Compound	Space group	Theory	Result
YbAuGaAl2	I4mm	DFT-r2SCAN	field gradient Vzz (Ga) -1.50 ×10²¹ V/m²; field gradient's asymmetry (Ga) 0.00; quadrupole coupling size (Ga) 6.22 MHz; highest NQR line (Ga) 3.11 MHz; field gradient Vzz (Al) -1.00 ×10²¹ V/m²; field gradient's asymmetry (Al) 0.65
Na6O(PO4)Cl	F-43m	DFT-r2SCAN	field gradient Vzz (Na) 2.63 ×10²¹ V/m²; field gradient's asymmetry (Na) 0.17; quadrupole coupling size (Na) 6.62 MHz; highest NQR line (Na) 3.32 MHz; field gradient Vzz (P) 0.00 ×10²¹ V/m²; field gradient Vzz (Cl) 0.00 ×10²¹ V/m²
ZnMnN	R3m	DFT-r2SCAN	field gradient Vzz (Zn) -10.1 ×10²¹ V/m²; field gradient's asymmetry (Zn) 0.08; quadrupole coupling size (Zn) 29.9 MHz; highest NQR line (Zn) 8.97 MHz; field gradient Vzz (Mn) -3.10 ×10²¹ V/m²; field gradient's asymmetry (Mn) 0.35
RbCrSnS4	Pm	r2SCAN+rVV10	field gradient Vzz (Rb) -7.07 ×10²¹ V/m²; field gradient's asymmetry (Rb) 0.55; quadrupole coupling size (Rb) 22.8 MHz; highest NQR line (Rb) 12.0 MHz; field gradient Vzz (Cr) 0.50 ×10²¹ V/m²; field gradient's asymmetry (Cr) 0.29
Cu4SnS4	Pnma	DFT-r2SCAN	field gradient Vzz (Sn) -1.71 ×10²¹ V/m²; field gradient's asymmetry (Sn) 0.23
Y4Pd15Bi	P4/mmm	DFT-r2SCAN	field gradient Vzz (Bi) 3.30 ×10²¹ V/m²; field gradient's asymmetry (Bi) 0.00; quadrupole coupling size (Bi) 33.7 MHz; highest NQR line (Bi) 5.61 MHz
ZnAl2I8	C2/m	r2SCAN+rVV10	field gradient Vzz (Zn) 3.08 ×10²¹ V/m²; field gradient's asymmetry (Zn) 0.11; quadrupole coupling size (Zn) 9.09 MHz; highest NQR line (Zn) 2.72 MHz; field gradient Vzz (Al) 1.05 ×10²¹ V/m²; field gradient's asymmetry (Al) 0.92
MgIn	Pmma	DFT-r2SCAN	field gradient Vzz (Mg) 0.26 ×10²¹ V/m²; field gradient's asymmetry (Mg) 0.41; quadrupole coupling size (Mg) 1.27 MHz; highest NQR line (Mg) 0.369 MHz; field gradient Vzz (In) -3.10 ×10²¹ V/m²; field gradient's asymmetry (In) 0.03
MgB4O5(OH)4·7H2O	P-1	r2SCAN+rVV10	field gradient Vzz (Mg) -0.191 ×10²¹ V/m²; field gradient's asymmetry (Mg) 0.17; quadrupole coupling size (Mg) 0.917 MHz; highest NQR line (Mg) 0.274 MHz
Pd6Pt2Sn	C2/m	DFT-r2SCAN	field gradient Vzz (Sn) -1.44 ×10²¹ V/m²; field gradient's asymmetry (Sn) 0.75
Ni2InGeO6	P1	r2SCAN+U	field gradient Vzz (In) 5.67 ×10²¹ V/m²; field gradient's asymmetry (In) 0.07; quadrupole coupling size (In) 106 MHz; highest NQR line (In) 17.6 MHz; field gradient Vzz (Ge) 4.28 ×10²¹ V/m²; field gradient's asymmetry (Ge) 0.38
AgCu2SbS4	I-42m	DFT-r2SCAN	field gradient Vzz (Ag) 3.21 ×10²¹ V/m²; field gradient's asymmetry (Ag) 0.00; field gradient Vzz (Cu) -0.61 ×10²¹ V/m²; field gradient's asymmetry (Cu) 0.00; quadrupole coupling size (Cu) 3.26 MHz; highest NQR line (Cu) 1.63 MHz
ordered BaIn2Sn1.5Ge0.5	P-4m2	DFT-r2SCAN	field gradient Vzz (Ba) -0.82 ×10²¹ V/m²; field gradient's asymmetry (Ba) 0.26; quadrupole coupling size (Ba) 4.68 MHz; highest NQR line (Ba) 2.37 MHz; field gradient Vzz (Ge) -10.3 ×10²¹ V/m²; field gradient's asymmetry (Ge) 0.00
V4GaC2As	P-6m2	DFT-r2SCAN	field gradient Vzz (As) -10.9 ×10²¹ V/m²; field gradient's asymmetry (As) 0.00; quadrupole coupling size (As) 82.0 MHz; highest NQR line (As) 41.0 MHz
Li4Cr2Si3O10	C2/c	r2SCAN+U	field gradient Vzz (Cr) 5.06 ×10²¹ V/m²; field gradient's asymmetry (Cr) 0.58; quadrupole coupling size (Cr) 18.4 MHz; highest NQR line (Cr) 9.67 MHz
Zr3Mn3Ge2Si	P-62m	DFT-r2SCAN	field gradient Vzz (Si) -0.66 ×10²¹ V/m²; field gradient's asymmetry (Si) 0.00
ZnPt2AuO6	Cmmm	DFT-r2SCAN	field gradient Vzz (Zn) 5.56 ×10²¹ V/m²; field gradient's asymmetry (Zn) 0.30; quadrupole coupling size (Zn) 16.4 MHz; highest NQR line (Zn) 4.83 MHz
Ba2Cu4Zn5	C2/m	DFT-r2SCAN	field gradient Vzz (Ba) 5.83 ×10²¹ V/m²; field gradient's asymmetry (Ba) 0.70; quadrupole coupling size (Ba) 33.3 MHz; highest NQR line (Ba) 18.0 MHz
Na2BiPuS4	P2/m	DFT-r2SCAN	field gradient Vzz (Bi) 4.52 ×10²¹ V/m²; field gradient's asymmetry (Bi) 0.50; quadrupole coupling size (Bi) 46.1 MHz; highest NQR line (Bi) 7.52 MHz
κ-Hf9W4Co	-	DFT-r2SCAN	field gradient Vzz (Co) 9.59 ×10²¹ V/m²; field gradient's asymmetry (Co) 0.00; quadrupole coupling size (Co) 97.4 MHz; highest NQR line (Co) 20.9 MHz
Hf6BP2	P-62m	DFT-r2SCAN	field gradient Vzz (B) -1.00 ×10²¹ V/m²; field gradient's asymmetry (B) 0.00; quadrupole coupling size (B) 0.985 MHz; highest NQR line (B) 0.492 MHz; field gradient Vzz (P) -0.49 ×10²¹ V/m²; field gradient's asymmetry (P) 0.00
Sc3In3TiSe8	R-3m	r2SCAN+rVV10	field gradient Vzz (Sc) -0.58 ×10²¹ V/m²; field gradient's asymmetry (Sc) 0.09; quadrupole coupling size (Sc) 3.06 MHz; highest NQR line (Sc) 0.655 MHz; field gradient Vzz (In) -3.50 ×10²¹ V/m²; field gradient's asymmetry (In) 0.04
Ti2TaAg	P4/mmm	DFT-r2SCAN	field gradient Vzz (Ti) 0.25 ×10²¹ V/m²; field gradient's asymmetry (Ti) 0.00; quadrupole coupling size (Ti) 1.52 MHz; highest NQR line (Ti) 0.326 MHz; field gradient Vzz (Ta) -3.23 ×10²¹ V/m²; field gradient's asymmetry (Ta) 0.00
YAl	Cmcm	DFT-r2SCAN	field gradient Vzz (Y) -4.92 ×10²¹ V/m²; field gradient's asymmetry (Y) 0.88
Y(SeO3)2	P21/c	DFT-r2SCAN	field gradient Vzz (Y) -4.76 ×10²¹ V/m²; field gradient's asymmetry (Y) 0.86
Cs2UO2Cl4	C2/m	r2SCAN+rVV10	field gradient Vzz (Cs) 4.13 ×10²¹ V/m²; field gradient's asymmetry (Cs) 0.33; quadrupole coupling size (Cs) 0.342 MHz; highest NQR line (Cs) 0.072 MHz; field gradient Vzz (U) 71.7 ×10²¹ V/m²; field gradient's asymmetry (U) 0.11
TiNb2C3	C2/m	DFT-r2SCAN	field gradient Vzz (Ti) 0.26 ×10²¹ V/m²; field gradient's asymmetry (Ti) 0.57; quadrupole coupling size (Ti) 1.54 MHz; highest NQR line (Ti) 0.320 MHz
FeSc2S4	Fd-3m	DFT-r2SCAN	field gradient Vzz (Fe) 17.1 ×10²¹ V/m²; field gradient's asymmetry (Fe) 0.00; field gradient Vzz (Sc) 0.57 ×10²¹ V/m²; field gradient's asymmetry (Sc) 0.68; quadrupole coupling size (Sc) 3.02 MHz; highest NQR line (Sc) 0.616 MHz
CaAu2Ga6	P4/mmm	DFT-r2SCAN	field gradient Vzz (Ca) 2.40 ×10²¹ V/m²; field gradient's asymmetry (Ca) 0.00; quadrupole coupling size (Ca) 2.36 MHz; highest NQR line (Ca) 0.506 MHz
V4GaSiN2	P-6m2	DFT-r2SCAN	field gradient Vzz (Ga) -13.6 ×10²¹ V/m²; field gradient's asymmetry (Ga) 0.09; quadrupole coupling size (Ga) 56.1 MHz; highest NQR line (Ga) 28.1 MHz; field gradient Vzz (Si) -7.45 ×10²¹ V/m²; field gradient's asymmetry (Si) 0.07
ordered Cd0.5Zn0.5SiP2	I-4	DFT-r2SCAN	field gradient Vzz (Cd) 3.38 ×10²¹ V/m²; field gradient's asymmetry (Cd) 0.00; field gradient Vzz (Zn) 2.62 ×10²¹ V/m²; field gradient's asymmetry (Zn) 0.00; quadrupole coupling size (Zn) 7.74 MHz; highest NQR line (Zn) 2.32 MHz
weberite-type La3TaO7	-	DFT-r2SCAN	field gradient Vzz (Ta) 24.5 ×10²¹ V/m²; field gradient's asymmetry (Ta) 0.54; quadrupole coupling size (Ta) 1879 MHz; highest NQR line (Ta) 390 MHz